Calculated properties

Task: estimate the DFT (PBEsol) result for the calcium zinc titanium oxide CaZnTi2O6 (P4/mmm, no. 123).
Answer: lattice parameter along the a axis 3.824 Å, lattice constant c 7.631 Å, ρ 4.422 g cm⁻³ and nearest-neighbor distance averaged over all atoms 2.062 Å

Task: estimate the WC result for Mn3Pt (P63/mmc) (+4.5% uniaxial strain along [1-100]) (remark: doubtful: it includes the strain energy of another functional's geometry).
Answer: strain energy per atom 14.68 meV/atom

Task: estimate the GLLB-SC result for Ba2SrTi3O9 (Cmmm) (at 20 GPa) (remark: doubtful).
Answer: hole conductivity effective mass (directional harmonic mean) 0.942 m₀

Task: estimate the DFT (PBE) result for strontium carbide-II (-3% uniaxial strain along [001]) (remark: doubtful).
Answer: hole conductivity effective mass (directional harmonic mean) 3.613 m₀